Calculated properties

According to PBE0, a neutral S vacancy defect (Vac_S) (2-fold site) in Al1 Ga1 S2 Se1 (space group Cm) (30-atom simulation cell) has a calculated max. energy gap near EF of 3.417 eV and a calculated energy of the lowest unoccupied state relative to the highest occupied state of 3.417 eV.
At the r²SCAN level, As1 Bi1 K4 Na2 (space group P-6m2) shows a calculated max. energy gap near EF of 0.378 eV and a calculated energy of the lowest unoccupied state relative to the highest occupied state of 0.378 eV.
At the r²SCAN-L level, a substitutional Si impurity at the As site (Si_As) in As1 O3 Sc1 (space group R3m) (1 out of 7) shows a calculated max. energy gap near EF of 2.200 eV and a calculated energy of the lowest unoccupied state relative to the highest occupied state of 2.200 eV.
According to LDA, CsK3Cu2P2 (space group Pm) has a calculated max. energy gap near EF of 0.823 eV and a calculated energy of the lowest unoccupied state relative to the highest occupied state of 0.823 eV.
According to HSE06, Ge1 Sb4 Se7 (space group P-3m1) has a calculated max. energy gap near EF of 0.371 eV and a calculated energy of the lowest unoccupied state relative to the highest occupied state of 0.371 eV.
At the HISS+SOC level, a neutral S vacancy defect (Vac_S) (site 3 of 6) in Hf1 S6 Se4 Sn4 (space group P3m1) (45-atom simulation cell) shows a calculated max. energy gap near EF of 1.140 eV and a calculated energy of the lowest unoccupied state relative to the highest occupied state of 1.140 eV.
According to r²SCAN, a neutral Hg-on-Pb antisite in PbHgZn2Te4 (space group Pmm2) (32-atom cell) has a calculated max. energy gap near EF of 0.799 eV and a calculated energy of the lowest unoccupied state relative to the highest occupied state of 0.799 eV.
At the HSE06 level, a substitutional Ge impurity at the In site (Ge_In) in ordered In₀.₂₅Ga₀.₂₅Al₀.₅N (space group P-42c) (1 out of 4) shows a calculated max. energy gap near EF of 3.151 eV and a calculated energy of the lowest unoccupied state relative to the highest occupied state of 0.000 eV.